compound, space group, system, functional, remark, result, experimental value
TaMo3Ni2, Fmm2, -, BEEF-vdW, -, average volume per atom 14.7 Å³/atom, -
RbAgSe, #129, -, r2SCAN+rVV10, -, average volume per atom 27.4 Å³/atom, -
SrRh2SiAs, #107, -, r²SCAN, -, product of resistivity and electron mean free path along the c direction 19.10 10⁻¹⁶ Ω m², -
RuGe, #221, -, r²SCAN, -, polycrystalline longitudinal sound velocity 5.619 km/s; transverse wave speed c_T in a polycrystalline solid 2.697 km/s; Debye temperature from elastic constants 377.9 K, -
ScHfTi2O4, P2/m, -, GGA-PBEsol, -, average volume per atom 10.2 Å³/atom, -
CdSn2O5, #63, at the lattice parameters of ZnSn2O5, HSE, -, calculated band-gap energy 2.54 eV, -
CdHg3ZnS5, Imm2, at 2 GPa, LDA, -, average volume per atom 22.7 Å³/atom, -
PGaO2S, #99, -, r2SCAN+D3(BJ), -, hole effective mass m_h* harmonically averaged over directions 0.532 m_0, -
B3AsPSb, Cm, -, r²SCAN, doubtful, static dielectric constant κ 10.2, -
CsKHfF6, P312, -, PET-MAD-S 1.6 (machine-learned potential), -, B_0 18 GPa, -
Si3C, #160, at a pressure of 5 GPa, Tersoff (force field), -, average volume per atom 14.0 Å³/atom, -
Ru3Al5, #187, -, WC, doubtful, density of states N(E) averaged over approximately E_F ± 0.2 eV 0.499 states/eV per atom, -
RuAl5, #140, -, r²SCAN, -, average volume per atom 16.5 Å³/atom, -
MgTiTeO6, #149, -, r²SCAN, doubtful, hole effective mass m_h* harmonically averaged over directions 2.511 m_0, -
HfSi4C5, #156, -, RS-DDH, -, calculated band-gap energy 1.78 eV, -
α-divanadium pentoxide, -, "biaxially strained by +3% in the (100) plane, cell otherwise fixed", r²SCAN, -, calculated band-gap energy 2.29 eV, unstrained V2O5 (Pmmn): band gap 2.2 eV (indirect)
RhIr2, #139, -, vdW-DF2, -, average volume per atom 15.7 Å³/atom, -
WNi4, #166, -, PET-OMat-S (machine-learned potential), -, elastic stiffness c44 78.75 GPa; Poisson's ratio (Voigt–Reuss–Hill average) 0.372; polycrystalline longitudinal sound velocity 4.974 km/s; transverse wave speed c_T in a polycrystalline solid 2.245 km/s; Debye temperature from elastic constants 327.8 K, -
SrH2SeS, #156, -, rVV10, -, "highest phonon frequency at q = 0 for the cell used in the calculation 2558 1/cm; energy of mixing ΔE_mix (reference states: SrH2S2 and SrH2Se2, both in space group P-3m1) 1.241 meV per atom", -
Ba2MgAs2, #36, -, PBEsol+D3(BJ), doubtful: it includes the strain energy of another functional's geometry, formation enthalpy -1.05 eV atom⁻¹, -
CuAl2PS2, #119, -, LAK, -, hole effective mass m_h* harmonically averaged over directions 0.882 m_0, -
Zr2N, #58, -, LDA, -, density of states N(E) averaged over approximately E_F ± 0.4 eV 0.539 states/eV per atom, -
Ga4AlN2As3, #160, -, HSE, -, density of states N(E) averaged over approximately E_F ± 0.2 eV 0.050 states/eV per atom, -
YMoN3, #40, "(010) biaxial strain, ε = -0.75%", GGA-PBEsol, -, softest optical mode frequency at q = 0 (negative if unstable) 80.97 1/cm; average high-frequency dielectric constant 8.549; orientationally averaged refractive index in the long-wavelength limit 2.924, -